Calculated properties

amorphous In-Ga-Zn oxide (In:Ga:Zn = 3:2:1), Ga atom (neighbours O at 1.81, 1.82, 1.82 and 2.01 Å; nearest metal In at 2.85 Å; 2.9 Å from the defect) at an O vacancy (charge +2; the missing O was bonded to 1 In, 2 Ga and 1 Zn; nearest metals Zn at 2.4 Å, Ga at 2.5 Å, In at 2.8 Å, Ga at 2.9 Å and Ga at 3.5 Å) by HSE06 on r²SCAN geometries (remark: such values missed their lab check; a learned potential made the glass) → quadrupole coupling C_Q of ⁷¹Ga 32.1 MHz, field-gradient asymmetry η 0.25